DFT results

We ran PBE0@PBE on Sn2SiGeO8 (Pm) and found that its calculated energy band gap is 3.68 eV.
We ran PBEsol+D3(BJ) on a sheet of BiSbSe3 (R3m) (3 layers) and found that its calculated energy band gap is 0.25 eV.